First-principles data

1T-SnSe2 (P-3m1), +1.12% shear strain between [11-20] and [0001]
functional: optB88-vdW
strain energy: 0.082 meV per atom
tangential stress: 0.093 GPa

hexagonal SnPtLa (No. 187), -3.6% biaxial strain in the (11-20) plane
functional: r²SCAN
remark: doubtful
strain energy: 20.46 meV per atom